DFT results

formula, case, method, remark, "segregation energy at the most stable site, relative to a substitutional site in bulk Cu (negative = favorable segregation) [eV]"
lanthanum at the coincidence-lattice interface of copper (111) with the (0001) face of β-phase Si3N4, "one solute atom per 0.50 nm², matched at 9:1 surface cells, rotated by 0°, Si3N4 strained by -0.3% and -0.3%", r²SCAN, "not checked against measurements; an idealized interface, with no sites tried inside the Si3N4", -3.28